Simulation summary

* ScAlTaNbO8 (Cm): DFT (PBEsol) me* 1.16 m_e
* D019 Ti3Sn (P63/mmc): optB88-vdW DOS within ~0.4 eV of EF 1.280 states/eV per atom
* UCu5 (F-43m): SOGGA DOS within ~0.4 eV of EF 2.478 states/eV per atom
* Zr8Sn, (110) film, about 14 Å thick ({100} on the underlying cubic axes): HSE06 hybrid DFT DOS within ~0.2 eV of EF 1.244 states/eV per atom
* (0001)-oriented MnNiSe3 surface (R-3), 10.5-Å-thick slab: rMS-RPBEl (remark: doubtful) highest spin moment of any atom 2.999 Bohr magnetons
* Fe3PtNi3 (I4mm), (100) surface, 5.1 Å film: r2SCAN meta-GGA (remark: doubtful: the cells may differ in a second way, such as a distortion that only some of them made, so their differences needn't come from the stated change) extent of the slab's atomic coordinates along the surface normal 5.271 Å
* clinopyroxene magnesium metagermanate (C2/c), sulfur substitutional on oxygen (S_O) (site 2 of 3), 1 in every 24 substituted: SCAN (remark: doubtful: it includes the strain energy of another functional's geometry) ΔE_sub 3.9 eV
* Ti4Nb2Mo (P-1): DFT (PBEsol) DOS within ~0.2 eV of EF 1.371 states/eV per atom, Hill shear modulus 34.76 GPa, VRH Young's modulus 96.54 GPa, Poisson's ratio (Voigt–Reuss–Hill average) 0.389, aggregate compressional wave velocity VP 5.306 km s⁻¹, transverse wave speed cT in a polycrystalline solid 2.263 km s⁻¹
* Y3Pt2AuZn3 (P-62m), (10-10) surface, 18.9 Å film: r2SCAN+SOC DOS within ~0.2 eV of EF 0.652 states/eV per atom
* (110)-oriented Ti4IrAu surface (P4/mmm), 8.6-Å-thick slab: r2SCAN+SOC work function Φ 4.1 eV
* SrMg6Ge2 (P4/mmm), gallium substitutional on germanium (Ga_Ge), 1 in every 8 substituted: r2SCAN meta-GGA ΔE_sub 0.2 eV
* (110)-oriented MnIrCoAl surface (F-43m), 4.1-Å-thick slab: DFT (PBEsol) (remark: doubtful) magnetic moment per atom 0.9 μ_B/atom
* Hf2Si (dihafnium silicide), (10-10) film, ~12 Å thick: r2SCAN meta-GGA work function Φ 3.9 eV
* Sc2IrO6 (P4_2/mnm), strontium substitutional on scandium (Sr_Sc), 1 in every 8 substituted: DFT (PBEsol) ΔE_sub 4.0 eV
* ordered SnS0.5Se1.5 (Pmn2_1): HSE06+D3 volume 26 Å3/atom
* ordered Sn0.375Si0.125Ge0.5 (Amm2), neutral germanium-on-silicon antisite defect (Ge_Si), 32-atom host supercell: r2SCAN+D3(BJ) DOS within ~0.4 eV of EF 0.069 states/eV per atom